Calculated properties

* Na2SiS3 [Cmc21]: HSE06 computed E$_{gap}$ 4.19 eV
* Y$_{3}$Rh$_{3}$Ga$_{8}$ [#71]: r²SCAN computed E$_{gap}$ 0.00 eV
* HfSnO4 [Pnc2]: HSE06 computed E$_{gap}$ 4.84 eV
* Hg$_{3}$SiS$_{2}$F$_{6}$ [#164]: HSE06 computed E$_{gap}$ 4.47 eV
* ScCuAsBr [#164]: HSE06 computed E$_{gap}$ 1.40 eV
* VOs$_{8}$Al$_{5}$B$_{4}$ [#123]: r²SCAN computed E$_{gap}$ 0.00 eV
* InSb$_{2}$Te [#166]: r2SCAN+rVV10 computed E$_{gap}$ 0.00 eV
* BeCdSi$_{2}$As$_{4}$ [#7]: HSE06 with spin-orbit coupling computed E$_{gap}$ 1.54 eV
* NaIn(CO$_{3}$)$_{2}$ [#148]: DD-r2SCANH with spin-orbit coupling computed E$_{gap}$ 7.88 eV
* BaZnAlI7 [P1]: r2SCAN+rVV10 computed E$_{gap}$ 3.45 eV
* indium(I) iodide [#221]: HSE06 computed E$_{gap}$ 1.17 eV
* BaCo$_{2}$P$_{2}$ [#139]: r2SCAN+rVV10 computed E$_{gap}$ 0.00 eV